Calculated properties

Q: What does r2SCAN+rVV10 give for P21/c-phase HfO$_{2}$ with an uncompensated oxygen-vacancy concentration of 4.69% of oxygen sites (stress-free, Hf32O61 cell)?
A: The monoclinic angle is 99.1 degrees and the cell volume normalised by the number of cation sites is 34.02 Å³.

Task: estimate the r2SCAN+rVV10 result for Ti-doped monoclinic HfO$_{2}$ (P21/c) with 12.5% of cation sites substituted (clamped to the polar phase's (001) plane at +2% biaxial strain, in its own lowest orientation, one quasi-random Hf28Ti4O64 cell).
Answer: monoclinic angle 99.6 degrees, cell volume normalised by the number of cation sites 33.78 Å³ and in-plane film stress, averaged over the two in-plane directions (tensile > 0) -0.3 GPa

Task: estimate the r2SCAN+rVV10 result for monoclinic (P21/c) HfO2 with C on 6.25% of the cation sites (stress-free, one quasi-random Hf30C2O64 cell).
Answer: monoclinic angle 99.4 degrees and cell volume normalised by the number of cation sites 34.36 Å³

Q: What does r2SCAN+rVV10 give for Ta,N-codoped monoclinic ZrO$_{2}$ (P21/c) with Ta on 6.25% of cation sites and N on 3.12% of anion sites (stress-free, one quasi-random Zr30Ta2O62N2 cell)?
A: The monoclinic angle is 99.2 degrees and the cell volume normalised by the number of cation sites is 34.91 Å³.